According to DFT-r2SCAN, Pb(HF2)2 (Fddd) has an average Bader volume of Pb of 20.6 Å^3, an average Bader volume of H of 0.9 Å^3 and an average Bader volume of F of 16.9 Å^3.